Simulation summary

When the yttrium–fluorine complex (Y_Hf–F_O) in HfO₂ (space group Pca2₁, no. 29) (charge -1, spin 1/2, on the O site with 3 Hf at a mean 2.10 Å, about C1 symmetry, nucleus: Hf with 7 O at 2.06 to 2.22 Å, 3.38 Å from the atom with the most spin) is calculated with DD-PBE0 on HSE06 geometries (remark: hardly checked against measurements for such a metal; this charge is never the stable one; the electron may be partly the host's own; the orbital term is left out, and may be large; the isotropic part lacks core polarization), the ¹⁷⁷Hf isotropic hyperfine parameter a_iso is 30.6 MHz and the ¹⁷⁷Hf anisotropic hyperfine parameter b (A∥ = a + 2b) is -0.95 MHz.
We ran PBE0-D3(BJ) on r²SCAN+rVV10 geometries on the reaction Se-Se + HF → Se-F + H-Se of one molecule with one Se-Se bond in amorphous As2Se3 (at one 2.35 Å bond picked for a low transition state, with the attacked Se bonded to 1 Se and 1 As, and the leaving Se to 1 Se and 1 As at an angle of 92° to the bond) (remark: barely checked against measurements; a learned potential made the glass; other bonds change too; probably about 0.2 eV too low, to judge by coupled cluster on molecules; the highest of 2 saddles; the attacked bond doesn't fully break; a higher saddle may lie on the way) and found that its transition-state energy relative to the gas-phase molecule and pristine glass is 1.77 eV and its ETS − E(lowest state of the molecule beside the bond) is 2.13 eV.
When the removal of one surface atom as WO2F2(g) on initially bare monoclinic WO₃ (001) surface at a HF coverage of 1.8 nm⁻² (1.08 nm² cell) is calculated with r²SCAN+rVV10 (remark: not checked against measurements; an upper bound), the removal energy at the easiest site found, with any ligands taken from the surface is 4.78 eV.
When the yttrium–hafnium complex (Y_Al–Hf_Al) in alpha-Al₂O₃ (space group R3̄c, no. 167) (in its lowest form at each charge) is calculated with HSE06 (remark: not checked against measurements), the trace of the relaxation volume tensor for q = +1, EF at the VBM is 23.1 Å3, the relaxation volume of the defect with charge +1, electron chemical potential at the CBM is 31.3 Å3, the formation energy shift per percent of tensile biaxial (001) strain, q = +1, at EF = EV is -641 meV/% and the strain derivative of the defect formation energy under uniaxial tension along [100], charge state +1, Fermi level at the VBM is -225 meV/%.
We ran r2SCAN on the tungsten–gallium complex (W_Hf–Ga_Hf) in ZrHfO₄ (space group Pc, no. 7) (polar orthorhombic phase, Hf and Zr in alternate (001) planes, charge +1) (remark: such values missed their lab check) and found that its initial-state chemical shift of the oxygen 1s binding energy for one atom 1.0 Å from the centre of the defect, referenced to the perfect lattice is 0.37 eV, its initial-state chemical shift of the oxygen 1s binding energy for one atom 1.5 Å from the centre of the defect, referenced to the perfect lattice is 0.79 eV, its initial-state chemical shift of the oxygen 1s binding energy for one atom 2.3 Å from the centre of the defect, referenced to the perfect lattice is 0.57 eV, its initial-state chemical shift of the oxygen 1s binding energy for one atom 2.5 Å from the centre of the defect, referenced to the perfect lattice is -0.04 eV, its initial-state chemical shift of the oxygen 1s binding energy for one atom 2.8 Å from the centre of the defect, referenced to the perfect lattice is 0.17 eV and its initial-state O 1s core-level shift (CLS, binding-energy scale) from the perfect lattice for one atom in the shell 2.9 Å from the defect center, ranked 3rd of the shell's 3 site classes by decreasing value is -0.09 eV.
We ran DD-r²SCAN on a rhenium substitutional on magnesium in MgO (net spin 1 μB at charge 0 and 0 μB at charge -1) (remark: such values missed their lab check) and found that its relaxation energy in charge state 0, from the equilibrium geometry of charge state -1 is 1.22 eV, its HR factor, q = 0, starting at the q = -1 geometry is 16, its effective harmonic phonon energy of the q = 0 potential energy curve in the 0/-1 configuration coordinate diagram is 74 meV, its relaxation energy in charge state -1, from the equilibrium geometry of charge state 0 is 1.26 eV, its HR factor, q = -1, starting at the q = 0 geometry is 16 and its effective harmonic phonon energy of the q = -1 potential energy curve in the 0/-1 configuration coordinate diagram is 73 meV.
When GaAs (F-43m) with Tl replacing 1.56% of the Ga atoms (3.4×10²⁰ cm⁻³) (periodic array of neutral dopants, at the undoped r2SCAN lattice, no spin-orbit coupling) is calculated with TASK on r²SCAN geometries (remark: not checked against measurements), the impurity potential seen by electrons 0.43 eV from EC at a crystal momentum transfer of 0.96 Å⁻¹ (rms matrix element × V_cell) is 21 eV Å³.
When Al(N(CH3)2)(dmap) adsorbed on Al/Cu-terminated θ-CuAl2(101) (dmap: 1-dimethylamino-2-propoxide) is calculated with rev-vdW-DF2, the C–O bond length in the adsorbate is 1.46 Å, the largest Al-N bond length inside the adsorbate is 2.07 Å and the largest C-N bond length inside the adsorbate is 1.49 Å.
When bulk fcc Cu without defects (pulled normal to (321) at 0 K with the lateral lattice held and no shear, in its smallest cell, which allows no slip, tension positive) is calculated with r2SCAN, the normal stress under 18% tensile strain is 21.2 GPa, the normal stress under 21% tensile strain is 21.8 GPa, the normal stress under 24% tensile strain is 22.2 GPa, the normal stress under 27% tensile strain is 22.4 GPa, the normal stress under 27.75% tensile strain is 22.4 GPa and the normal stress under 28.5% tensile strain is 22.3 GPa.
When the reaction Ni(CO)4 → Ni(CO)3* + CO* (dissociative adsorption) on W(110) clean surface (1.13 nm² cell) is calculated with transition-state theory on rev-vdW-DF2//r²SCAN+rVV10 (remark: r2SCAN+rVV10 missed its lab check on barriers; a lower path may exist), the base-10 logarithm of the rate constant (s⁻¹) at 100 °C, with the adsorbed state as the initial state is 10.3, the base-10 logarithm of the rate constant (s⁻¹) at 200 °C, with the adsorbed state as the initial state is 10.8, the base-10 logarithm of the rate constant (s⁻¹) at 300 °C, with the adsorbed state as the initial state is 11.2 and the base-10 logarithm of the rate constant (s⁻¹) at 400 °C, with the adsorbed state as the initial state is 11.5.
When the gas-phase reaction ZrCl3(OtBu) → ZrCl3(OH) + Me2C=CH2 is calculated with PBE0-D3(BJ) (remark: not checked against measurements), the single-step entropy of the transition state relative to the reactants at 298 K and 1 bar is 17 J/(mol K).
When gaseous GaBrI (name: bromoiodogallium) is calculated with binary-encounter-Bethe (BEB) theory on G0W0 levels//ωB97X-D3(BJ) (remark: not checked against measurements), the electron energy at the peak of the ionisation cross section is 58 eV.
When a bilayer of GaSe-type In2SeTe (Se-In-In-Te from the bottom) midway between AbbA BaaB and AbbA CbbC stacking (sites lettered from the bottom, anions in capitals) is calculated with LDA (remark: not checked against measurements), the relative energy with respect to AbbA BaaB stacking is 18.79 meV per unit cell, the perpendicular distance between facing atomic planes of neighbouring layers is 3.137 Å and the change in electrostatic potential from the bottom vacuum to the top vacuum is 462.8 mV.
When a selenium substitutional on oxygen in baddeleyite (ZrO₂) (charge -1, spin 1/2, on the O site with 3 Zr at a mean 2.09 Å, about C1 symmetry, nucleus: Zr with 7 O at 2.04 to 2.34 Å and 1 Se at 3.42 Å, 4.03 Å from the atom with the most spin) is calculated with r²SCAN on HSE06 geometries (remark: not checked against measurements; the sign means little, as η is near 1), the quadrupole interaction constant eQV_zz/h for zirconium-91 is 28.2 MHz.
When an O atom (bonded to 4 In; 2.69 Å from the defect) at interstitial H (charge -1; as H on metal; nearest metals In at 2.0 Å, In at 2.1 Å, In at 2.4 Å, In at 2.8 Å and In at 3.3 Å) in In₂O₃ in the amorphous phase is calculated with r2SCAN (remark: such values missed their lab check; a learned potential made the glass; usually not the lowest form at this charge), the ¹⁷O C_Q is 3.30 MHz and the quadrupolar asymmetry is 0.18.
We ran PBEsol on the band of the wag of NH2 bonded to Hf (2 modes per cell) at the reacting site before the step N-H* + N-Hf(NH2)3* → (N)2Hf(NH2)2* + NH3 (earlier: HfCl4 binds at N-H and loses Cl as HCl, then NH3 replaces the grafted group's Cl with NH2, releasing HCl (three times)) on NH₂/NH-terminated β-Si₃N₄(0001) (6.0 NH₂ nm⁻², 6.0 NH nm⁻²) (1.5 nm² cell) (remark: such values missed their lab check in r2SCAN+rVV10; less sure, as it couples to atoms that were held) and found that its harmonic vibrational frequency (intensity-weighted average) is 472 1/cm.
We ran binary-encounter-Bethe (BEB) theory on Hartree-Fock orbitals with an ωB97M-V threshold on gaseous Al(OEt) (name: ethoxoaluminium) (remark: this method missed its lab check) and found that its peak total electron-impact ionisation cross-section is 9.99 Å².
We ran r²SCAN molecular dynamics on the recoil ejection of Cl from the surface of initially bare cubic TaN(100), then modified (N replaced by 3 Cl: 5.2 per nm²) (kick along the outward normal to the Cl atom, which has 4 Cl-Ta bonds to the surface and is outermost, 0.77 nm² cell at 0 K) (remark: not checked against measurements; the fragment may still share charge with the slab where its flight was stopped) and found that its estimated outward kinetic energy of the ejected Cl atom after a recoil of 5.059 eV is 0.16 eV.
When one H2O molecule in GeSe glass (at one cell's bottleneck, in a ring of 8 Ge and 6 Se atoms, centred 2.29 Å from the nearest atom of the undisturbed glass, closest contact O to Ge 2.09 Å, at the transition state) is calculated with r²SCAN+rVV10 (remark: a learned potential made the glass; a lower path may be missing), the 7th highest harmonic frequency from the guest-only partial Hessian is 330 1/cm and the 8th highest harmonic frequency from the guest-only partial Hessian is 260 1/cm.
When a surface Pt atom (bonded to H and 9 Pt; 0.2 Å above the adsorbate-free surface's top heavy atom) beside reacted HCl (split into Cl (on Pt) and H (on Pt)) on bare Pt(111) (coverage 0.94 per nm²) is calculated with PBEsol ΔSCF on r²SCAN+rVV10 geometries (remark: other products may be lower), the Pt 4f7/2 binding energy (referenced to the Fermi level, calibrated to one measured line) is 71.52 eV and the Pt 4f7/2 core-level shift with respect to the substrate line is 0.46 eV.
We ran binary-encounter-Bethe (BEB) theory on G0W0 levels//ωB97X-D3(BJ) on gaseous AlH2(SH) (name: dihydrido(sulfanyl)aluminium) (remark: not checked against measurements) and found that its electron collisional ionisation rate coefficient in a Maxwellian plasma with kT_e = 2 eV is 2.6e-16 m³/s, its electron collisional ionisation rate coefficient in a Maxwellian plasma with kT_e = 3 eV is 2.2e-15 m³/s, its electron collisional ionisation rate coefficient in a Maxwellian plasma with kT_e = 5 eV is 1.4e-14 m³/s and its electron collisional ionisation rate coefficient in a Maxwellian plasma with kT_e = 10 eV is 6.9e-14 m³/s.
We ran optB88-vdW//rev-vdW-DF2 on the decomposition of CH₃OH* into CH₃O* and H* over Rh(211) with MeCp preadsorbed at 1.7 × 10¹⁴ cm⁻² (1.78 nm² cell) (remark: the same calculation in rev-vdW-DF2 missed its lab check on clean surfaces' barriers; the layer has a lower arrangement that the search missed; any barrier to entering the layer is left out) and found that its apparent activation energy relative to the gas-phase reactant is -0.23 eV.
When a Ga atom (with a share of the trapped electrons; neighbours O at 1.91, 1.91 and 1.95 Å; nearest metal Ga at 2.48 Å; 1.52 Å from the defect) at an O vacancy (charge 0; the missing O was bonded to 1 In and 2 Ga; nearest metals Ga at 1.5 Å, Ga at 1.8 Å, In at 2.9 Å, In at 2.9 Å and Zn at 3.2 Å) in amorphous oxide with a metal composition of In:Ga:Zn = 1:2:1 is calculated with LAK ΔSCF on r²SCAN geometries (remark: not checked against measurements; a learned potential made the glass), the Ga 2p core-level binding energy shift relative to the Ga average in the defect-free film is -0.49 eV.
We ran G0W0@ωB97X-D3(BJ)//ωB97X-D3(BJ) on gaseous SO (name: sulfur monoxide) (remark: not checked against measurements) and found that its ionisation energy of occupied level 7, counted from the highest, degenerate levels grouped is 22.1 eV, its ionisation energy of occupied level 8, counted from the highest, degenerate levels grouped is 32.1 eV and its ionisation energy of occupied level 9, counted from the highest, degenerate levels grouped is 33.5 eV.
When one Ar atom in amorphous Y2O3 (at one cell's bottleneck, centred 1.89 Å from the nearest atom of the undisturbed glass, closest contact Ar to O 2.43 Å, at the transition state) is calculated with r²SCAN+rVV10 (remark: a learned potential made the glass; bonds of the glass change; the gas only turns or shifts at the saddle; the barrier is only a lower bound for its path; a lower path may be missing), the Ar Bader charge is -0.07 e, the largest atomic displacement u_max (glass atoms only) is 0.85 Å, the strain energy E_strain of the host glass is 1.80 eV and the strain energy still stored in the matrix after removal of the gas species is 0.06 eV.
When an O atom (neighbours Ga at 1.83 Å (which has 4 O), Zn at 2.03 Å (4 O), Zn at 2.06 Å (4 O), In at 2.30 Å (6 O)) in amorphous oxide with a metal composition of In:Ga:Zn = 1:3:2 (defect-free, quenched sample 5, 1 eV broadening, energy scale calibrated to ZnO's measured peak) is calculated with r²SCAN with half a core hole (remark: such values missed their lab check; a learned potential made the glass), the oxygen K-edge XAS onset (0.25 Mb cross-section threshold) is 532.54 eV, the normalized first moment of the O K-edge XAS spectrum over 528–548 eV is 538.65 eV, the O K-edge XAS peak position (1st of 3 peaks) is 534.7 eV, the O K-edge NEXAFS peak energy (2nd peak out of 3) is 536.7 eV and the energy of the 3rd of 3 peaks in the O K-edge XAS spectrum is 544.2 eV.
We ran PBEsol on HSE06 geometries on a cobalt substitutional in Ge (at the measured lattice, charge -2, spin 3/2, about Td symmetry, nucleus: Ge with 4 Ge at 2.44 to 2.46 Å, 3.97 Å from the atom with the most spin, mean of 12 alike) and found that its net spin within the atom's Voronoi cell is 0.025 electrons.
When an O atom (bonded to 2 In and 2 Ga; 2.22 Å from the defect) at an O vacancy holding two H (charge +2; as one H on metal and a hydroxyl; the missing O was bonded to 1 In and 2 Ga; nearest metals Ga at 1.8 Å, Ga at 2.0 Å, In at 2.6 Å, In at 3.3 Å and In at 3.3 Å) in amorphous In-Ga oxide (In:Ga = 2:1) is calculated with HSE06 on r²SCAN geometries (remark: such values missed their lab check; a learned potential made the glass; includes a lasting rearrangement of the glass), the ¹⁷O C_Q is 1.63 MHz.
We ran PBEsol on Hf₀.₅Zr₀.₅O₂ (polar orthorhombic, No. 29) doped with Ca and W on 3.12% and 3.12% of the cation sites respectively (stress-free, one quasi-random Hf15Zr15CaWO64 cell, single domain, axis 1 the long one and 3 along the polarization as counted from fluorite) (remark: not checked against measurements) and found that its elastic constant C44 is 83 GPa, its elastic constant C55 is 83 GPa and its elastic constant C66 is 121 GPa.
We ran HSE06 on r²SCAN+rVV10 geometries on polar o-ZrO₂ co-doped with cation-site Nb (6.25%) and anion-site N (3.12%) (stress-free, one quasi-random Zr30Nb2O62N2 cell, uniform polarization reversal through the tetragonal structure) (remark: not checked against measurements) and found that its ferroelectric switching barrier is 35.2 meV per formula unit.
When the splitting of GeH(OH)₂-SiH₃ (model cluster for SiGe) at its Ge–Si bond by the HF₂⁻ anion together with the NH₄⁺ cation in aqueous medium (3 further explicit waters, etchant at 1 mol/L, its parts already together, an alternative to the lowest path found, associative path) is calculated with ωB97M-V/C-PCM//B3LYP-D4 (remark: this method missed its lab check; rough, as a constrained structure stands in for a saddle; ωB97M-V's barriers for Ge and SiGe are far above those from measured etch rates), the Gibbs free energy barrier at 25 °C (largest rise from the reactants or any preceding minimum) is 158.3 kJ/mol.
When one H2O molecule in amorphous GeO2 (at one cell's lowest site, centred 2.51 Å from the nearest atom of the undisturbed glass, closest contact H to O 1.62 Å) is calculated with r²SCAN on r²SCAN+rVV10 geometries (remark: not checked against measurements; a learned potential made the glass), the ΔE_sol (free gas → dissolved state, negative if exothermic) is -0.83 eV.